| formula | method | remark | neutral defect formation energy under Ga-rich conditions, with μ_Zn referenced to hcp Zn [eV] | neutral defect formation energy under Se-rich conditions, with μ_Zn referenced to hcp Zn [eV] |
|---|---|---|---|---|
| Zn on Ga's site in free-standing monolayer GaSe | rev-vdW-DF2 | a lower bound, as the guest's own compounds aren't counted; not checked against measurements | 0.85 | -0.21 |